crystal; space group; theory; E_form [eV/atom]; experiment
cubic K2SiF6; Fm-3m; r²SCAN0; -3.51; formation enthalpy = -2956 kJ/mol, or -3.4041 eV/atom (298 K)
ordered Ba0.5Sr0.5S; P4/nmm, no. 129; r²SCAN+rVV10; -2.44; -
CaIn2S4 (calcium indium sulfide); Imma, no. 74; r²SCAN; -1.21; -
MnCoNiAs; P4/nmm; r²SCAN; -0.18; -